First-principles data

Crystal & Symmetry & Method & Result \\
\hline
K2NiIO6 & C2/m & r2SCAN meta-GGA & mean net atomic charge of K from Bader analysis 0.89 e; mean net atomic charge of Ni from Bader analysis 1.35 e; mean net atomic charge of I from Bader analysis 3.49 e; mean net atomic charge of O from Bader analysis -1.11 e \\
CaIrO$_{3}$ & Pnma & r2SCAN meta-GGA & mean net atomic charge of Ca from Bader analysis 1.60 e; mean net atomic charge of Ir from Bader analysis 1.72 e; mean net atomic charge of O from Bader analysis -1.11 e \\
PbFe$_{2}$(P$_{2}$O$_{7}$)$_{2}$ & P-1 & r2SCAN+U & mean net atomic charge of Pb from Bader analysis 1.57 e; mean net atomic charge of Fe from Bader analysis 2.08 e; mean net atomic charge of P from Bader analysis 3.89 e; mean net atomic charge of O from Bader analysis -1.52 e \\
Cu$_{6}$AuAl & P-6m2 & r2SCAN meta-GGA & mean net atomic charge of Cu from Bader analysis -0.13 e; mean net atomic charge of Au from Bader analysis -0.58 e; mean net atomic charge of Al from Bader analysis 1.35 e \\
La₂CoCuZn & P2₁/m & r2SCAN meta-GGA & mean net atomic charge of La from Bader analysis 1.11 e; mean net atomic charge of Co from Bader analysis -1.01 e; mean net atomic charge of Cu from Bader analysis -0.92 e; mean net atomic charge of Zn from Bader analysis -0.29 e \\
CeFe(PO₄)₂ & P3̄ & r2SCAN+U & mean net atomic charge of Ce from Bader analysis 2.29 e; mean net atomic charge of Fe from Bader analysis 2.08 e; mean net atomic charge of P from Bader analysis 3.89 e; mean net atomic charge of O from Bader analysis -1.52 e \\
Ca3PdSn5 & P-62m & r2SCAN meta-GGA & mean net atomic charge of Ca from Bader analysis 1.38 e; mean net atomic charge of Pd from Bader analysis -0.91 e; mean net atomic charge of Sn from Bader analysis -0.64 e \\
Ba4PbBr10 & Immm & r2SCAN+rVV10 & mean net atomic charge of Ba from Bader analysis 1.58 e; mean net atomic charge of Pb from Bader analysis 1.28 e; mean net atomic charge of Br from Bader analysis -0.76 e \\
Ba$_{3}$Ge$_{2}$P$_{4}$ & C2/c & r2SCAN+rVV10 & mean net atomic charge of Ba from Bader analysis 1.37 e; mean net atomic charge of Ge from Bader analysis 0.53 e; mean net atomic charge of P from Bader analysis -1.29 e \\
Ba3P2 & P-3m1 & r2SCAN+rVV10 & mean net atomic charge of Ba from Bader analysis 1.27 e; mean net atomic charge of P from Bader analysis -1.91 e \\
Ba$_{3}$Bi$_{2}$O$_{7}$ & I4/mmm & r2SCAN meta-GGA & mean net atomic charge of Ba from Bader analysis 1.58 e; mean net atomic charge of Bi from Bader analysis 2.20 e; mean net atomic charge of O from Bader analysis -1.31 e \\
K3PuZr2Te6 & C2/m & r2SCAN+rVV10 & mean net atomic charge of K from Bader analysis 0.78 e; mean net atomic charge of Pu from Bader analysis 1.47 e; mean net atomic charge of Zr from Bader analysis 1.71 e; mean net atomic charge of Te from Bader analysis -1.20 e \\